crystal & space group & case & functional & remark & formation enthalpy [eV] \\
\hline
Ba8Rh3Ag & R-3m & Ba(i)^{0}, relative to the pure elements, supercell of 24 atoms & GGA-PBEsol & - & 0.9 \\
Ru3CoRh2Al6 & Cmmm & neutral Ru vacancy (site 1 of 2), 36-atom cell, from the pure elements & GGA-PBEsol & doubtful & 1.8 \\
TbFe4Al8 & I4/mmm & Al(Fe)^{0}, relative to the pure elements, supercell of 26 atoms & MACE-MPA-0 (machine-learned potential) & - & 0.5 \\
HfCo4Zn8 & C2/m & V(Zn)^{0} (14-fold site), relative to the pure elements, supercell of 26 atoms & r²SCAN & - & 1.4 \\
Zr3Ti3CoSe2 & P31m & V(Se)^{0}, relative to the pure elements, supercell of 27 atoms & MACE-MPA-0 (machine-learned potential) & - & 4.0 \\
PuNi2Si2 & I4/mmm & V(Pu)^{0}, relative to the pure elements, supercell of 40 atoms & GGA-PBEsol & - & 4.3 \\
Ag12In6Sn & R-3 & In(Ag)^{0} (10-fold site), relative to the pure elements, supercell of 38 atoms & HSE & doubtful: it includes the strain energy of another functional's geometry & -0.1 \\
La2YLuO6 & P2_1/c & Y(Lu)^{0}, relative to the pure elements, supercell of 40 atoms & r2SCAN+D3(BJ) & - & 0.1 \\
HfZrTaSe6 & - & Ta(Hf)^{0} in a sheet, relative to the pure elements, supercell of 36 atoms & r²SCAN & - & 1.9 \\
NbW3 & Fm-3m & neutral Nb vacancy, 32-atom cell, W-rich & PET-OMat-S (machine-learned potential) & - & 4.0 \\
Mn2Cl2BrI & Cm & V(Cl)^{0} (site 1 of 2), relative to the pure elements, supercell of 24 atoms & SOGGA & doubtful: it includes the strain energy of another functional's geometry & 3.3 \\
CaYIr4 & F-43m & B(i)^{0}, relative to the pure elements, supercell of 24 atoms & OFR2 & doubtful: it includes the strain energy of another functional's geometry & 1.4 \\
TiAu2Sn & P4/mmm & neutral Au vacancy, 32-atom cell, from the pure elements & AM05 & doubtful: it includes the strain energy of another functional's geometry & 1.4 \\
FeB-type YCu & Pnma & neutral Cu vacancy, 32-atom cell, Cu-rich & HSE & doubtful: it includes the strain energy of another functional's geometry & 1.0 \\
NbWIr6 & P-6m2 & V(Ir)^{0} (site 1 of 2), relative to the pure elements, supercell of 24 atoms & HSE & doubtful: it includes the strain energy of another functional's geometry & 3.2 \\
SiGe & Pmmn & Si(Ge)^{0}, supercell of 32 atoms, under germanium-rich conditions & r2SCAN+rVV10 & doubtful: it includes the strain energy of another functional's geometry & -0.1 \\
MoPtPdNi & P4mm & Pt(Ni)^{0}, relative to the pure elements, supercell of 32 atoms & GGA-PBEsol & - & -0.3 \\
Nb3Mo & P4/mmm & V(Nb)^{0} (next to 4 Mo and 4 Nb), supercell of 32 atoms, under molybdenum-rich conditions & GGA-PBEsol & - & 3.6 \\
Mg7TiH16 & Fm-3m & Mg(i)^{0}, relative to the pure elements, supercell of 24 atoms & mBEEF & - & 3.4 \\
Y3CuAl3 & P-1 & V(Cu)^{0}, relative to the pure elements, supercell of 28 atoms & r²SCAN & - & 1.9 \\
chromium triiodide (CrI3) & P-31m & H(i)^{0}, supercell of 24 atoms, under chromium-rich conditions & rVV10 & - & 1.2 \\
SrMnBi2 & C2 & neutral Mn vacancy (site 1 of 2), 32-atom cell, from the pure elements & vdW-DF2 & doubtful: it includes the strain energy of another functional's geometry & -0.5 \\
AlB2PAs2 & Imm2 & neutral B-on-As antisite, 30-atom cell, from the pure elements & PET-OMat-S+D3(BJ) (machine-learned potential) & - & 2.0 \\
Cs2Cd2AsBi & P4mm & Cs(i)^{0}, relative to the pure elements, supercell of 24 atoms & HSE & doubtful: it includes the strain energy of another functional's geometry & 2.1 \\